perovskite rubidium manganese fluoride (Pm-3m), +2% isotropic strain within the (001) plane / AM05 / net magnetization 0.00 Bohr magnetons per atom
rhombohedral GeScSbTe4 (R3m) / LDA (remark: doubtful) / density of states within about 0.2 eV of the Fermi energy 0.080 states/eV per atom
monoclinic La2Ru3Fe3Si4 (P2/m), under uniaxial strain of -1.5% in the [010] direction / PBEsol / density of states within about 0.4 eV of the Fermi energy 0.844 states/eV per atom / spin polarisation near the Fermi level -42.05 % / largest atomic spin magnetic moment 1.359 Bohr magnetons / tension-positive uniaxial stress -2.286 GPa
tetragonal indium arsenide (InAs) (P4/nmm) / LDA (remark: doubtful) / avg. Fermi velocity v_F 5.148 10⁵ m/s
Zr3Se2S4 (P-1) / r2SCAN+D3(BJ) / mean atomic volume 23.8 Å³/atom
wurtzite aluminum nitride (P63mc) / PBE+D3(BJ) / mean clamped-ion dielectric constant 4.523 / zero-frequency electronic refractive index (directional average) 2.127 / extraordinary minus ordinary refractive index 0.051; vs experiment: electronic permittivity = 4.6, refractive index = 2.15 (infrared)
monoclinic Si5C3 (Cm), -0.8% isotropic strain within the (001) plane / PET-OMat-S (machine-learned potential) / mean atomic volume 12.7 Å³/atom
Fe2TiO5 (Cmc21), -1.5% uniaxial strain along [100] / revPBE / net magnetization 0.00 Bohr magnetons per atom
PtHf4C4Sn (P3m1) / PBEsol / calculated electronic band gap 0.00 eV
tetragonal Ti2CO2 (I4/mmm), P = 6 GPa / PBE+D3(BJ) (remark: doubtful) / density of states within about 0.2 eV of the Fermi energy 0.109 states/eV per atom
tetragonal Rb2CuBiF6 (P4/mmm) / PET-MAD-S 1.6 (machine-learned potential) / bulk modulus 42 GPa
tetragonal WCrCN (I-4m2), P = 6 GPa / PBEsol / ΔV/V_0 -1.772 %
Ru2CoPdSi8 (R3m) / PET-OMat-S (machine-learned potential) / mean atomic volume 14.8 Å³/atom
orthorhombic PtCoSi2 (Pmn21) / PBEsol / mass per unit volume 9.774 g/cm³ / average nearest-neighbor distance 2.320 Å / unit-cell parameter a 3.421 Å / b 5.245 Å / cell length c 5.875 Å / average of the 10 shortest interatomic distances from the Co site 2.555 Å
KGdSn2O6 (P4/mmm) / PBEsol / largest atomic spin magnetic moment 6.785 Bohr magnetons
SiGe (P3m1), at 1 GPa / LAK / calculated electronic band gap 0.98 eV; vs experiment: Si0.5Ge0.5 (alloy, amorphous): optical gap = 1.45 eV (film, hydrogenated a-Si,Ge:H, about 50 at.% Ge, glow discharge, Tauc plot)
HfNI, sheet / revPBE / electron affinity 3.96 eV
monoclinic SnSiO4 (P21), shear strain of +5.4% between the [100] and [010] directions / RPBE (remark: doubtful) / direction-averaged hole mass m_h (harmonic mean) 5.927 m_e
monoclinic SnGe2SiO8 (C2/m), ε_biax = +1% in the (001) plane, all other strains zero / MS2 / electron effective mass m* 0.24 m_e
orthorhombic Co3Ru2PtSi3 (Amm2) / WC (remark: doubtful: it includes the strain energy of another functional's geometry) / E_f -0.27 eV per atom
monoclinic Pb3PSb (P2), ordered variant in P2 / PBEsol / calculated electronic band gap 0.00 eV
monoclinic GaAlN2O8 (C2), +0.8% isotropic strain within the (001) plane / PBE / E_strain 0.145 meV/atom / avg. in-plane stress (+ = tension) 0.620 GPa
rhombohedral CrMnCl3Br3 (R3) / rev-vdW-DF2 / mean atomic volume 24.3 Å³/atom
Ho2SmLa2Co15 (P4/mmm) / PBE / E_f 0.23 eV per atom